formula, symmetry, case, functional, remark, result
lithium tantalum oxide LiTaO₂, P6₃/mmc, Pᵢ, r2SCAN, -, volume that one added P atom takes up 30.9 Å³; change of the cell's net moment with one P atom added 0.69 μB
MgRu2O6, P42/mnm, interstitial P, r2SCAN, -, volume that one added P atom takes up 12.1 Å³; change of the cell's net moment with one P atom added 0.00 μB
UZrC2, R-3m, interstitial P, r2SCAN, with one C atom pushed out of its site, volume that one added P atom takes up 17.5 Å³
Hf3ZnN, Cmcm, interstitial P, r2SCAN, with one N atom pushed out of its site, volume that one added P atom takes up 23.2 Å³
zirconium gallium carbide Zr₂GaC, P6₃/mmc, Pᵢ, r2SCAN, with one Ga atom pushed out of its site, volume that one added P atom takes up -1.0 Å³
Ti₄C₃N, Pm3̄m, Pᵢ, r2SCAN, -, volume that one added P atom takes up 16.9 Å³; change of the cell's net moment with one P atom added 0.00 μB
calcium iron oxide CaFeO₂, P4̄2₁m, Pᵢ, r2SCAN+U, with one O atom pushed out of its site, volume that one added P atom takes up 32.9 Å³
Ti-Pt-Ga compound TiPt₆Ga, P4/mmm, Pᵢ, r2SCAN, -, volume that one added P atom takes up 23.2 Å³; change of the cell's net moment with one P atom added 0.00 μB
trinickel boride, Pnma, Pᵢ, r2SCAN, with one B atom pushed out of its site, volume that one added P atom takes up 14.1 Å³
C40 niobium disilicide, P6₂22, Pᵢ, r2SCAN, -, volume that one added P atom takes up 15.1 Å³; change of the cell's net moment with one P atom added 0.00 μB
mercury antimonide HgSb₂, P3̄m1, Pᵢ, r2SCAN+rVV10, -, volume that one added P atom takes up 44.2 Å³; change of the cell's net moment with one P atom added 0.00 μB